DFT results

Q: What does MACE-MPA-0 (machine-learned potential) give for RhCo3Ni (Imm2)?
A: The formation energy is 0.04 eV/atom.

Task: estimate the MACE-MPA-0 (machine-learned potential) result for W2TeMoO12 (Pmmm) (remark: doubtful: the cell and its end members may not have kept one structure).
Answer: energy of mixing from W3MoO12 and Te3MoO12 in the P4/mmm structure -21.92 meV/atom